First-principles data

Pb(111) on Ta2Si(112) (CuAl2 structure) by r2SCAN+rVV10 -> work of separation 1.98 J/m², work of adhesion (at most twice the metal's surface energy) 0.93 J/m², contact angle 0 degrees, spacing 2.08 Å
Pm-3m PrCd(110) on Ia-3 Gd2O3(110) by r2SCAN+rVV10 -> shortest distance across 2.35 Å, interface dipole 2.09 eV